Task: estimate the HSE06 hybrid DFT result for RhPt (R-3m).
Answer: D(E) averaged from about 0.2 eV below to about 0.2 eV above EF 1.017 states/eV per atom and average band velocity magnitude at EF 5.168 10⁵ m/s